{"compound": "Ag2 Br9 Cs3 Sr1", "space_group": "P-3m1", "method": "r²SCAN+rVV10", "formation energy per atom [eV/atom]": -1.45}
{"compound": "B1 Mn1 O4 Pb1", "space_group": "Pnma", "method": "r²SCAN+U", "magnetization M [Bohr magnetons per atom]": 0.57}